DFT results

Calculations on cubic perovskite CsMnCl3 with DFT (LDA) yield a computed largest energy gap near the Fermi level of 2.320 eV and a computed E_LUMO − E_HOMO of 2.320 eV. With SOGGA, we obtain for ordered Ga0.375Al0.625P0.25As0.75 in R3m a computed largest energy gap near the Fermi level of 0.997 eV and a computed E_LUMO − E_HOMO of 0.997 eV. Calculations on substitutional Cu on the Zn site (site 3 of 6) in ZnSe in Cm (1 in 18) with DFT-HSE06 yield a computed largest energy gap near the Fermi level of 2.133 eV and a computed E_LUMO − E_HOMO of 0.000 eV. As measured, undoped ZnSe (zincblende, F-43m) has a band gap of 2.7 eV (298 K). Calculations on Ga2BN3 in Imm2 with DFT (LDA) yield a computed largest energy gap near the Fermi level of 2.870 eV and a computed E_LUMO − E_HOMO of 2.870 eV. Calculations on the neutral S vacancy (next to 1 Cu) in Ba2Cu2HfS5 in C2/m (30-atom cell) with DFT-HSE06 yield a computed largest energy gap near the Fermi level of 0.841 eV and a computed E_LUMO − E_HOMO of 0.841 eV. With DD-r2SCANH, we obtain for the neutral Cl vacancy in Rb2GeClBr3 in Immm (35-atom cell) (remark: doubtful: the k-mesh, or the interpolation on it, may be too coarse) a computed largest energy gap near the Fermi level of 1.740 eV, a computed E_LUMO − E_HOMO of 0.000 eV, a total magnetization of the cell of 0.000 Bohr magnetons and a maximum atom-resolved spin moment of 0.000 Bohr magnetons. With TASK, we obtain for Al4AsSb3 in I-42m a computed largest energy gap near the Fermi level of 2.026 eV and a computed E_LUMO − E_HOMO of 2.026 eV. With DFT-HSE06, we obtain for Ir substituting for Si (site 1 of 2) in keatite (SiO2) in P43212 (1 in 12) (remark: doubtful: the run may have ended in a false, metastable or unconverged electronic or spin state) a computed largest energy gap near the Fermi level of 2.297 eV, a computed E_LUMO − E_HOMO of 2.297 eV, a total magnetization of the cell of 1 Bohr magnetons and a maximum atom-resolved spin moment of 0.490 Bohr magnetons. Experiment gives undoped SiO2 (phase not stated) a band gap of 9.0 eV (300 K). With r2SCAN+rVV10, we obtain for a neutral Cu interstitial in CrAlF6 in R-3 (32-atom cell) a computed largest energy gap near the Fermi level of 1.232 eV and a computed E_LUMO − E_HOMO of 0.000 eV. With CAM-B3LYP, we obtain for Ga3BN3P in P3m1 a computed largest energy gap near the Fermi level of 4.535 eV and a computed E_LUMO − E_HOMO of 4.535 eV. Calculations on NaMgLaWO6 in C2/m with MS-PBEl yield a computed largest energy gap near the Fermi level of 3.388 eV and a computed E_LUMO − E_HOMO of 3.388 eV. With DD-PBE0, we obtain for ordered Mg0.2Hg0.4Zn0.4Se in I-4m2 a computed largest energy gap near the Fermi level of 1.276 eV and a computed E_LUMO − E_HOMO of 1.276 eV.